Formula, Space group, System, Functional, Result, experiment
MgHgZn2Se4, "P-4m2, #115", -, PBEsol+D3(BJ), calculated direct band gap 0.795 eV, -
Ag2Al2STeSe2, C2, "+1% biaxial strain in the (001) plane, other dimensions held", AM05, calculated direct band gap 1.395 eV, -
CdZn3W4O16, "P2, #3", -, HSE06, calculated direct band gap 4.461 eV, -
Sr3Sc2O6, "I4/mmm, #139", with the lattice vectors of Sr3Al2O6, GW (G0W0@r2SCAN), calculated direct band gap 4.012 eV, -
PbHgSe2, "R3m, #160", -, DD-r2SCANH, calculated direct band gap 1.263 eV, -
SrCaNI, "P-3m1, #164", "(0001) biaxial strain, ε_∥ = -1.5%, ε_⊥ = 0", PBEsol, calculated direct band gap 1.981 eV, -
Sr2Mn2OTe2F2, "I4/mmm, #139", under uniaxial strain of -0.5% in the [110] direction, HSE06, calculated direct band gap 2.738 eV; largest atomic spin magnetic moment 4.261 μ_B; elastic strain energy 0.151 meV/atom; uniaxial stress (tension positive) -0.485 GPa, -
Ba2CaB2Se4S2, "P-1, #2", -, HSE06, calculated direct band gap 2.727 eV, -
SnMgSe2, P63mc, -, HISS+SOC, calculated direct band gap 2.199 eV, -
RbLaIn2Cl6, R3, -0.8% biaxial strain in the (10-10) plane, TASK, calculated direct band gap 4.214 eV, -
CsSbSTe, "R3m, #160", -, r2SCAN, calculated direct band gap 1.745 eV, -
Zn3SSeTe, "Imm2, #44", -, HSE06, calculated direct band gap 2.118 eV, -
Mg5Se2Te3, "I-4m2, #119", under uniaxial strain of +1.6% in the [001] direction, optB88-vdW, calculated direct band gap 2.111 eV, -
SnWS4, "P-6m2, #187", -, HSE06+D3(BJ), calculated direct band gap 1.542 eV, -
Cs3ReO4, "I-42m, #121", -, HSE06, calculated direct band gap 3.333 eV, -
MgY2O4, "Cmcm, #63", -, RS-DDH, calculated direct band gap 5.915 eV, -
SrThF6, R-3, -, HSE06, calculated direct band gap 8.741 eV, -
Ca3N2 (calcium nitride), "P-3m1, #164", -, HSE06, calculated direct band gap 2.928 eV, "Ca3N2 (α, anti-bixbyite, Ia-3): band gap = 1.55 eV"
Sc2Zr2O7, "Fd-3m, #227", -, HSE06, calculated direct band gap 3.453 eV, -
BeMg3SeTe3, Cm, -, vdW-DF3-opt1, calculated direct band gap 2.042 eV, -
Cs2CdCl3I, "I4mm, #107", -, HISS+SOC, calculated direct band gap 3.923 eV, -
In6N5As, "P31m, #157", -, HSE06, calculated direct band gap 0.431 eV, -
Cs2LaBiSe4, "P2/m, #10", -, r2SCAN, calculated direct band gap 2.252 eV, -
Lu2HfO5, C2/c, on the lattice of Lu2TiO5, HSE06, calculated direct band gap 6.495 eV, -